Calculated properties

compound	case	theory	remark	result
InGaZnO₄ in a low-density amorphous state at 5.24 g/cm³	In atom (bonded to 6 O; 3.25 Å from the defect) at interstitial H (charge -1; as a hydroxyl; nearest metals Zn at 2.3 Å, Zn at 2.6 Å, In at 2.9 Å, In at 3.0 Å and In at 3.3 Å)	LAK on r2SCAN geometries	such values missed their lab check, which had only other elements; a learned potential made the glass; metals trap two of the electrons, and in HSE06 such forms are almost never as stable as charge +1	¹¹⁵In quadrupolar coupling constant C_Q 214 MHz
gas-phase reaction Ru(dmpd)2 → Ru(CH3C(CH2)CHC(CH2)CH2) + Hdmpd	Hdmpd: 2,4-dimethyl-1,3-pentadiene, dmpd: 2,4-dimethylpentadienyl	CCSD(T)//PBE0-D3(BJ)	the same calculation in ωB97M-V missed its lab check on main-group barriers; the saddle lies below the separated products	transition-state enthalpy relative to reactants at 298 K, one step 268.7 kJ mol⁻¹
free-standing rutile (P42/mnm) TiO₂(101) slab with 3 cation layers	no adsorbates	PBEsol on r2SCAN+rVV10 geometries	not checked against measurements; these methods wrongly put other TiO2 phases below rutile	energy difference ΔE relative to the bulk tetragonal rutile (P42/mnm) phase 660.5 meV per cation
orthorhombic Hf0.5Zr0.5O2 between TiN(111) electrodes with 5.6 more O per nm²	O atom (bonded to 3 Ti at 2.21 to 2.28 Å and 2 Zr at 2.23 to 2.24 Å; 2.5 Å from the defect's centre; 1.4 Å outside the electrode's outer plane that the polarization points away from) at an O vacancy (3.8 Å into the orthorhombic Hf0.5Zr0.5O2 from the electrode's outer plane that the polarization points away from) in a stack	LAK ΔSCF on r2SCAN geometries	atoms' shifts narrowly missed their lab check; one small model of the interface; the oxide has a head-to-head domain wall	ΔEB(O 1s) relative to the same atom in the defect-free system 0.28 eV
gaseous Re(O)Me	name: methyloxorhenium	B2GP-PLYP-D3(BJ)//ωB97X-D3(BJ)	-	IE_v 8.55 eV
H-terminated Si(110) (one H per surface Si atom)	etch step (*Si)(*SiH)2SiH + H2O(g) + H2O(g) → (*Si)(*SiH)2Si(OH) + H2(g) + H2O(g) (H2O replacing H, with a second H2O as the proton's relay), cell area 1.25 nm²	transition-state theory on rev-vdW-DF2//r2SCAN+rVV10	r2SCAN+rVV10 missed its lab check on barriers	log10 k (k in s⁻¹, reaction from the adsorbed state, 25 °C) -10.8; log10 k (k in s⁻¹, reaction from the adsorbed state, 250 °C) -2.4; log10 k (k in s⁻¹, reaction from the adsorbed state, 600 °C) 2.0
HfO₂ (amorphous, 6.7 surface OH per nm²)	Mo atom (bonded to 2 O and 2 Cl, and to 2 O of the surface) of intact adsorbed MoO2Cl2, 0.84 nm⁻² coverage	r2SCAN ΔSCF on r2SCAN+rVV10 geometries	its lab check passed, but had no case like this; one small patch, and a learned potential made the glass; its calibration, in a metal, may not carry over; less sure, as electrons probably drifted into a level that the hole pulls down; functionals disagree widely; less sure for a transition metal in a compound	Mo 3d5/2 binding energy (referenced to the vacuum level of the adsorbate-free surface, calibrated to one measured line) 237.37 eV
gaseous PH2(NMe2)	name: (dimethylamino)phosphine	binary-encounter-Bethe (BEB) theory on Hartree-Fock orbitals with an ωB97M-V threshold	not checked against measurements	70 eV total electron ionisation (EI) cross-section 11.9 Å²; 100 eV total electron ionisation (EI) cross-section 11.5 Å²; 200 eV total electron ionisation (EI) cross-section 8.99 Å²; 500 eV total electron ionisation (EI) cross-section 5.20 Å²; 1000 eV total electron ionisation (EI) cross-section 3.13 Å²
α-cristobalite SiO₂(101) slab terminated with OCH₃ at 4.9 groups/nm²	reaction SiMe3(NMe2) → SiMe3* + NMe2* (opening one of the surface's Si-O bonds; SiMe3(NMe2) = (dimethylamino)trimethylsilane), surface cell area 1.63 nm²	rev-vdW-DF2//r2SCAN+rVV10	r2SCAN+rVV10 missed its lab check on barriers; a lower path may exist; a lower, reacted state exists	activation barrier relative to the adsorbed state 3.25 eV
surface reaction CN(a) → C(a) + N(a) on the Ir(111) facet	-	RPBE//rev-vdW-DF2	not checked against measurements	reaction energy relative to isolated adsorbed species, without coadsorbate interactions -0.28 eV
tetragonal WSi₂(112) slab with one atom of its terminating Si plane replaced by Ru	ruthenium relaxes away from the ideal site	BEEF-vdW on rescaled rev-vdW-DF2 geometries	the same calculation in rev-vdW-DF2 missed its lab check on pure metals	substitution energy of Ru for Si relative to bulk Ru and bulk Si 1.09 eV; energy of segregation from the corresponding site 4.4 Å deep to this site (negative if favorable) -1.29 eV
isolated neutral I–Ta atom pair	energetically most favorable electronic state identified	scalar-relativistic r2SCAN	-	energy of the second-lowest electron configuration found relative to the lowest at r = 1.8 Å 0.36 eV; energy of the second-lowest electron configuration found relative to the lowest at r = 2 Å 0.04 eV; energy of the second-lowest electron configuration found relative to the lowest at r = 2.2 Å 0.28 eV; energy of the second-lowest electron configuration found relative to the lowest at r = 2.4 Å 0.19 eV